DFT results

Crystal; System; Method; Remark; Vacuum-level difference ΔE_vac between the two sides (absolute value) [eV]
t-Hf0.5Zr0.5O2 (112) slab in vacuum (P42/nmc, 8 cation layers); 3.6 x 3.6 x 5.2 Å reference cell for hkl, interleaved Hf and Zr planes, top and bottom surfaces each with 1 HCl adsorbed per 37 Å² cell; PBEsol on r2SCAN+rVV10 geometries; "not checked against measurements; it may have no barrier to the lower form; sensitive to the arrangement of H; only metastable"; 0.13